{"formula": "Ge (Fd-3m) with Ga on 0.781% of the Ge sites (3.4×10²⁰ cm⁻³)", "case": "periodic array of neutral dopants, at the undoped r2SCAN lattice, no spin-orbit coupling, conduction band edge taken at L", "xc": "DFT (r2SCAN)", "remark": "not checked against measurements", "height of the zone-center valley above the bottom of the conduction band in the pure host [eV]": -0.061, "doping-induced shift of the Γ valley relative to the conduction band edge [eV]": 0.005, "position of the conduction band's Δ minimum (k = 0.81 ΓX) with respect to Ec before doping [eV]": 0.346, "Δ-valley shift with respect to the CB edge due to doping (valley at 0.81 of Γ→X) [eV]": -0.003}
{"formula": "Ge (Fd-3m) with As on 1.85% of the Ge sites (8.1×10²⁰ cm⁻³)", "case": "periodic array of neutral dopants, at the undoped r2SCAN lattice, no spin-orbit coupling, conduction band edge taken at L", "xc": "DFT (r2SCAN)", "remark": "not checked against measurements", "height of the zone-center valley above the bottom of the conduction band in the pure host [eV]": -0.062, "position of the conduction band's Δ minimum (k = 0.81 ΓX) with respect to Ec before doping [eV]": 0.346, "Δ-valley shift with respect to the CB edge due to doping (valley at 0.81 of Γ→X) [eV]": 0.074}
{"formula": "Ge (Fd-3m) with Ga on 3.12% of the Ge sites (1.4×10²¹ cm⁻³)", "case": "periodic array of neutral dopants, at the undoped r2SCAN lattice, no spin-orbit coupling, conduction band edge taken at L", "xc": "DFT (r2SCAN)", "remark": "not checked against measurements", "height of the zone-center valley above the bottom of the conduction band in the pure host [eV]": -0.061, "doping-induced shift of the Γ valley relative to the conduction band edge [eV]": 0.022, "position of the conduction band's Δ minimum (k = 0.81 ΓX) with respect to Ec before doping [eV]": 0.346, "Δ-valley shift with respect to the CB edge due to doping (valley at 0.81 of Γ→X) [eV]": -0.025}
{"formula": "crystalline germanium (Fd-3m) with 2.0×10²⁰ cm⁻³ of indium impurities occupying 0.463% of the lattice sites", "case": "neutral dopants on a regular lattice, r2SCAN cell of the dopant-free crystal, SOC off, L valley used for the CBM", "xc": "DFT (r2SCAN)", "remark": "not checked against measurements", "height of the zone-center valley above the bottom of the conduction band in the pure host [eV]": -0.062, "doping-induced shift of the Γ valley relative to the conduction band edge [eV]": 0.004, "position of the conduction band's Δ minimum (k = 0.81 ΓX) with respect to Ec before doping [eV]": 0.346, "Δ-valley shift with respect to the CB edge due to doping (valley at 0.81 of Γ→X) [eV]": -0.007}
{"formula": "Ge:N (Fd-3m, 3.12 at.% substitutional, N_N = 1.4×10²¹ cm⁻³)", "case": "neutral dopants on a regular lattice, r2SCAN cell of the dopant-free crystal, SOC off, L valley used for the CBM", "xc": "DFT (r2SCAN)", "remark": "not checked against measurements", "height of the zone-center valley above the bottom of the conduction band in the pure host [eV]": -0.061, "position of the conduction band's Δ minimum (k = 0.81 ΓX) with respect to Ec before doping [eV]": 0.346}
{"formula": "crystalline germanium (Fd-3m) with 3.4×10²⁰ cm⁻³ of tin impurities occupying 0.781% of the lattice sites", "case": "neutral dopants on a regular lattice, r2SCAN cell of the dopant-free crystal, SOC off, L valley used for the CBM", "xc": "DFT (r2SCAN)", "remark": "not checked against measurements", "height of the zone-center valley above the bottom of the conduction band in the pure host [eV]": -0.062, "doping-induced shift of the Γ valley relative to the conduction band edge [eV]": 0.007, "position of the conduction band's Δ minimum (k = 0.81 ΓX) with respect to Ec before doping [eV]": 0.346, "Δ-valley shift with respect to the CB edge due to doping (valley at 0.81 of Γ→X) [eV]": -0.007}
{"formula": "Tl-substituted Ge (Fd-3m, dopant site fraction 3.12%, dopant density 1.4×10²¹ cm⁻³)", "case": "non-SOC calculation, ordered array of neutral impurities, host at its undoped r2SCAN lattice constants, conduction band edge defined at L", "xc": "TASK on r²SCAN geometries", "remark": "not checked against measurements", "height of the zone-center valley above the bottom of the conduction band in the pure host [eV]": -0.077, "doping-induced shift of the Γ valley relative to the conduction band edge [eV]": -0.002, "position of the conduction band's Δ minimum (k = 0.81 ΓX) with respect to Ec before doping [eV]": 0.439, "Δ-valley shift with respect to the CB edge due to doping (valley at 0.81 of Γ→X) [eV]": -0.008}
{"formula": "Ge:Al (Fd-3m, 3.12 at.% substitutional, N_Al = 1.4×10²¹ cm⁻³)", "case": "neutral dopants on a regular lattice, r2SCAN cell of the dopant-free crystal, SOC off, L valley used for the CBM", "xc": "HSE06 on r²SCAN geometries", "remark": "not checked against measurements", "height of the zone-center valley above the bottom of the conduction band in the pure host [eV]": -0.047, "doping-induced shift of the Γ valley relative to the conduction band edge [eV]": 0.053, "position of the conduction band's Δ minimum (k = 0.81 ΓX) with respect to Ec before doping [eV]": 0.323, "Δ-valley shift with respect to the CB edge due to doping (valley at 0.81 of Γ→X) [eV]": -0.056}
{"formula": "Ge:In (Fd-3m, 3.12 at.% substitutional, N_In = 1.4×10²¹ cm⁻³)", "case": "neutral dopants on a regular lattice, r2SCAN cell of the dopant-free crystal, SOC off, L valley used for the CBM", "xc": "TASK on r²SCAN geometries", "remark": "not checked against measurements", "height of the zone-center valley above the bottom of the conduction band in the pure host [eV]": -0.077, "doping-induced shift of the Γ valley relative to the conduction band edge [eV]": 0.017, "position of the conduction band's Δ minimum (k = 0.81 ΓX) with respect to Ec before doping [eV]": 0.439, "Δ-valley shift with respect to the CB edge due to doping (valley at 0.81 of Γ→X) [eV]": -0.029}
{"formula": "crystalline germanium (Fd-3m) with 6.8×10²⁰ cm⁻³ of indium impurities occupying 1.56% of the lattice sites", "case": "neutral dopants on a regular lattice, r2SCAN cell of the dopant-free crystal, SOC off, L valley used for the CBM", "xc": "HSE06 on r²SCAN geometries", "remark": "not checked against measurements", "height of the zone-center valley above the bottom of the conduction band in the pure host [eV]": -0.042, "doping-induced shift of the Γ valley relative to the conduction band edge [eV]": 0.010, "position of the conduction band's Δ minimum (k = 0.81 ΓX) with respect to Ec before doping [eV]": 0.322, "Δ-valley shift with respect to the CB edge due to doping (valley at 0.81 of Γ→X) [eV]": -0.009}
{"formula": "Ge (Fd-3m) with In on 1.85% of the Ge sites (8.1×10²⁰ cm⁻³)", "case": "periodic array of neutral dopants, at the undoped r2SCAN lattice, no spin-orbit coupling, conduction band edge taken at L", "xc": "LAK on r²SCAN geometries", "remark": "not checked against measurements", "height of the zone-center valley above the bottom of the conduction band in the pure host [eV]": 0.032, "doping-induced shift of the Γ valley relative to the conduction band edge [eV]": -0.005, "position of the conduction band's Δ minimum (k = 0.81 ΓX) with respect to Ec before doping [eV]": 0.300, "Δ-valley shift with respect to the CB edge due to doping (valley at 0.81 of Γ→X) [eV]": -0.013}